Calculated properties

Within r2SCAN, Ge on Al's site next to a vacancy of O in alpha-Al2O3 in R-3c (charge -1) (remark: the vacancy's electrons may be shared out unevenly) is found to have a q_Bader(Al) for one atom 3.3 Å from the defect center of 2.53 e, a q_Bader(O) for one atom 3.3 Å from the defect center of -1.72 e, a q_Bader(O) for one atom 4.5 Å from the defect center of -1.68 e and a q_Bader(O) for one atom 4.9 Å from the defect center of -1.68 e. A surface Hf atom (bonded to 6 O, and to O of the adsorbate; 1.6 Å below the adsorbate-free surface's top heavy atom) beside the adsorbed product of the step O-Hf(C5H5)(NMe2)2* + H2O → O-Hf(C5H5)(NMe2)(OH)* + HNMe2 (earlier: HfCp(NMe2)3 binds at O-H and loses NMe2 as HNMe2) on hydroxylated m-HfO₂(1̄11) with terminal and bridging OH coverages of 2.3 and 2.3 nm⁻² (surface coverage 0.76 nm⁻²) was studied in PBEsol ΔSCF on r²SCAN+rVV10 geometries (remark: its lab check passed, but had no case like this; its calibration, in a metal, may not carry over; the product may have lower forms; less sure for a transition metal in a compound), where its Hf 4f7/2 BE (vs. E_vac of the adsorbate-free surface, one-point calibration to experiment) equals 21.13 eV. gaseous SeOF4 (name: tetrafluorooxoselenium) was studied in ωB97X-D3(BJ), where its zero point energy (ZPE) equals 0.395 eV, its harmonic frequency of the softest vibrational mode equals 125 cm⁻¹ and its max. harmonic vib. freq. equals 1081 cm⁻¹. An O atom (bonded to 2 In and 1 Zn at 1.97 to 2.09 Å) in amorphous InGaZnO_x (In/Ga/Zn molar ratio 2/2/1) (undefected host, quenched structure no. 5) was studied in r²SCAN with semicore states (remark: such values missed their lab check; a learned potential made the glass), where its ¹⁷O quadrupole coupling constant (C_Q) equals 4.30 MHz. Within ωB97M-V//r²SCAN+rVV10 with a CCSD(T) cluster correction, the reaction Si-H* + SiMe3(NMe2) → Si-SiMe3* + HNMe2 (ligand exchange on a hydrogen-ended surface) on H-saturated Si(100)-(2×1) dimer surface, one H per dimer atom (1.18 nm² surface cell) (remark: not checked against measurements) is found to have an adsorption energy prior to reaction, negative for binding of -0.51 eV, a reaction energy with both reactants and products at infinite separation of 0.06 eV, a pre-desorption reaction energy, from separated reactants to adsorbed products of -0.27 eV and a desorption energy of the volatile product of 0.33 eV. Within rev-vdW-DF2//r²SCAN+rVV10, the reaction [I]* + Ru(EtCp)2 → EtCp* + [I]Ru(EtCp) (Ru(EtCp)2 = bis(ethylcyclopentadienyl)ruthenium) at a full inhibitor layer of iodoethane (bound by EtI → C2H4* + I* + ½ H2; 2.5 per nm²) on bare Ru(0001) surface (1.57 nm² supercell) (remark: not checked against measurements; from a constrained structure, not a true saddle) is found to have an ETS relative to the separated reactants of 2.32 eV and an activation barrier from the adsorbed state of 3.12 eV. Within transition-state theory on optB88-vdW//r²SCAN+rVV10, the reaction HfCpCl3 → Hf(C5H5)Cl2* + Cl* (HfCpCl3 = trichloro(cyclopentadienyl)hafnium) on hydroxylated m-ZrO₂(1̄11) with 4.5 bridging OH/nm² (A = 1.33 nm², P = 10 Pa) (remark: r2SCAN+rVV10 missed its lab check on sticking probabilities; includes a rearrangement of the surface) is found to have an Arrhenius activation energy of the reaction from the adsorbed state at 250 °C of 0.76 eV, a common logarithm of the forward reaction rate coefficient (per second, from the adsorbed state) at 250 °C of 5.0 and a log10 of forward reaction events per site per second at 250 °C, disregarding the reverse reaction of 4.0. Within LAK on r²SCAN geometries, a Zn atom (bonded to 3 O and 1 H; to 4 O without the defect; 1.94 Å from the defect) at an O vacancy holding one H (charge +1; as H on metal; the missing O was bonded to 1 Ga and 2 Zn; nearest metals Ga at 1.8 Å, Zn at 2.1 Å, Zn at 2.8 Å, In at 3.1 Å and Ga at 3.7 Å) in amorphous InGaZnO4 of low density (4.75 g/cm³) (remark: such values missed their lab check; a learned potential made the glass) is found to have a ⁶⁷Zn C_Q of 33.2 MHz. Within LAK on r²SCAN geometries, Si-site-doped SiGe (F-43m) with 2.2×10²⁰ Bi atoms per cm³ (0.926% of that sublattice) (long-range-ordered alloy, regularly spaced neutral dopants, constrained to the pristine r2SCAN cell, no SO coupling) (remark: not checked against measurements) is found to have a Fermi energy above the conduction band edge for jellium doping of the pure host to the same electron density of 0.103 eV. HfO₂:Mn (Pca2₁, 6.25% cation-site substitution, 3.12% of O sites vacant for charge balance) (relaxed lattice parameters and positions (zero stress), one Hf₃₀Mn₂O₆₂ SQS, no configurational averaging) was studied in LDA (remark: not checked against measurements), where its average high-frequency dielectric constant ε∞ equals 5.21. Within LC-ωPBE-D3(BJ)/SMD//B3LYP-D4, the oxidation of the Si–H bond in the silicon cluster model Si(SiH₃)₂(OH)–H by peracetic acid in water (with 3 extra explicit solvent waters and 1 molar etchant, an alternative (concerted oxidation) to the lowest-lying pathway found) (remark: this method missed its lab check) is found to have a Gibbs free energy barrier at 25 °C (largest rise from the reactants or any preceding minimum) of 148.8 kJ/mol. Within r²SCAN on r²SCAN+rVV10 geometries, an In atom (bonded to 3 Cl, and to O of the surface) of intact adsorbed InCl3 on α-cristobalite SiO2(101) with 4.9 single silanols per nm² (coverage 0.61 per nm²) is found to have a net Bader charge of the indium atom in the ground state of 1.69 e, a net Bader charge of the core-ionized indium atom, core-hole charge included of 2.08 e and an adsorbate's uptake of Bader electrons in response to core ionisation (overstates the charge transfer) of 0.11.